compound & symmetry & method & remark & energy of mixing from BaPd2As2 and CaPd2As2 in the P4/mmm structure [meV/atom] \\
\hline
ordered Ba$_{0.5}$Ca$_{0.5}$Pd$_2$As$_2$ & I4/mmm, No. 139 & DFT-LDA & doubtful: it includes the strain energy of another functional's geometry & 19.44 \\